Calculated properties

Compound  Symmetry  System  Theory  Result
monoclinic AlSi38BC38N2  Pm, no. 6  Sc_{Si}  r²SCAN, against HSE06's band edges  acceptor transition level relative to the valence band maximum 0.76 eV; depth ΔE of the deepest defect level from the closer of Ec and Ev 0.76 eV
rhombohedral RbYSe2  R-3m, no. 166  As_{Se}  r²SCAN+rVV10, against HSE06's band edges  acceptor transition level relative to the valence band maximum 1.17 eV
monoclinic TaS2Cl2  C2/m, no. 12  H_{i}  r²SCAN+rVV10, against HSE06's band edges  acceptor transition level relative to the valence band maximum 0.95 eV; depth ΔE of the deepest defect level from the closer of Ec and Ev 0.95 eV
RbGeBr3  Pna21  interstitial H  r²SCAN+rVV10, against HSE06's band edges  acceptor transition level relative to the valence band maximum 0.88 eV; depth ΔE of the deepest defect level from the closer of Ec and Ev 0.88 eV
monoclinic BiIrWO6  P2_1/c, no. 14  Nb_{W}  r²SCAN, against HSE06's band edges  acceptor transition level relative to the valence band maximum 0.13 eV; depth ΔE of the deepest defect level from the closer of Ec and Ev 0.13 eV
orthorhombic Hf2ON2  Iba2, no. 45  Sc_{Hf}  r²SCAN, against HSE06's band edges  acceptor transition level relative to the valence band maximum 0.32 eV; depth ΔE of the deepest defect level from the closer of Ec and Ev 0.32 eV
orthorhombic MgZn3Te4  Pnma, no. 62  Sb_{Te}  r²SCAN+rVV10, against HSE06's band edges  acceptor transition level relative to the valence band maximum 0.73 eV; depth ΔE of the deepest defect level from the closer of Ec and Ev 0.73 eV
rhombohedral PbTiO3  R3m, no. 160  Tl_{Pb}  r²SCAN, against HSE06's band edges  acceptor transition level relative to the valence band maximum 0.85 eV; depth ΔE of the deepest defect level from the closer of Ec and Ev 0.85 eV
cubic Ba2IrTaO6  Fm-3m, no. 225  K_{Ba}  r²SCAN, against HSE06's band edges  acceptor transition level relative to the valence band maximum 0.34 eV; depth ΔE of the deepest defect level from the closer of Ec and Ev 0.34 eV